First-principles data

Q: What does HSE06 hybrid DFT give for Ti on Hf's site next to interstitial O in HfO2 in Pca21 (charge +1, spin 1/2, about C1 symmetry, nucleus: Ti with 8 O at 1.91 to 2.70 Å, part of the defect, 2.16 Å from the atom with the most spin) (remark: this charge is never the stable one; the electron may be partly the host's own)?
A: The spin density integrated over the atom's Voronoi cell is -0.013 electrons, the l = 0 projected spin population in the atom's PAW sphere is -0.001 electrons, the N_p↑ − N_p↓ in the atom's PAW sphere is -0.002 electrons and the N_d↑ − N_d↓ in the atom's PAW sphere is -0.012 electrons.